tetragonal Fe2NiAl3 (space group P4/mmm), substitutional cadmium impurity at the aluminum site (Cd_Al) (next to 6 Al and 8 Fe), 1 out of 12 by v2-sregTM → D(E) averaged from about 0.4 eV below to about 0.4 eV above EF 0.720 states/eV per atom, spin polarization P close to the Fermi level -40.17 %, total magnetic moment per cell 3.953 μ_B, max. atomic spin moment ms 0.545 μ_B
cubic TiCu2Al (space group Fm-3m), substitutional palladium impurity at the copper site (Pd_Cu), 1 out of 16 by LDA → D(E) averaged from about 0.4 eV below to about 0.4 eV above EF 0.447 states/eV per atom
monoclinic SnGe2Si3C2 (space group Pm) by PBEsol → D(E) averaged from about 0.4 eV below to about 0.4 eV above EF 0.284 states/eV per atom
cubic Nb12CuPb3 (space group Fm-3) by PBEsol → D(E) averaged from about 0.4 eV below to about 0.4 eV above EF 1.233 states/eV per atom, excess enthalpy over a mechanical mixture of Pm-3n Nb3Cu and Pm-3n Nb3Pb 28.60 meV atom⁻¹
tetragonal Hf2Si (space group I4/mcm) by optB88-vdW → D(E) averaged from about 0.4 eV below to about 0.4 eV above EF 0.472 states/eV per atom
orthorhombic SrCaAuSi3 (space group Fmmm), neutral calcium antisite on the strontium site (Ca_Sr), supercell size: 24 atoms by MS-B86bl → D(E) averaged from about 0.4 eV below to about 0.4 eV above EF 0.199 states/eV per atom
orthorhombic V2AuS4 (space group Imm2) by HSE06 → D(E) averaged from about 0.4 eV below to about 0.4 eV above EF 0.479 states/eV per atom
orthorhombic Sr2LaRh4Sb3 (space group C222), substitutional nickel impurity at the rhodium site (Ni_Rh) (site 1 of 3), 1 out of 12 by HSE06 → D(E) averaged from about 0.4 eV below to about 0.4 eV above EF 0.431 states/eV per atom
tetragonal SrAg2GeSi (space group I4mm) by r2SCAN → D(E) averaged from about 0.4 eV below to about 0.4 eV above EF 0.300 states/eV per atom
tetragonal CeRu2P2 (space group I4/mmm) by HSE06 → D(E) averaged from about 0.4 eV below to about 0.4 eV above EF 0.366 states/eV per atom
Zr8Al2C3N3 (space group P-3m1), O substituting for C (site 1 of 2), 1 in 9 by r2SCAN+SOC → D(E) averaged from about 0.4 eV below to about 0.4 eV above EF 0.315 states/eV per atom
L12 VIr3 by mTASK → D(E) averaged from about 0.4 eV below to about 0.4 eV above EF 0.515 states/eV per atom